Calculated properties

Formula & System & Theory & Remark & Transition-state energy (relative to the separated reactants) [eV] & Activation barrier (from the adsorbed state) [eV] & Shift of the transition-state energy by the inhibitor (inhibited less uninhibited surface, each at its best site) [eV] & Reaction energy (from the separated reactants to the adsorbed products) [eV] & Reaction energy (from the separated reactants to the separated products) [eV] \\
\hline
a-SiO$_2$ (4.1 OH/nm²) & reaction O-H* + GaMe3 → O-GaMe2* + CH4 (GaMe3 = trimethylgallium) at a full inhibitor layer of (dimethylamino)trimethylsilane (bound by SiMe3(NMe2) + H* → SiC3H9* + C2H7N; 2.8 per nm²), surface cell area 1.45 nm² & HSE06-D3(BJ)//r2SCAN+rVV10 & not checked against measurements; one patch of a glass that a learned potential made; the slab has a lower form & 1.16 & 1.70 & 1.54 & -0.52 & -0.91 \\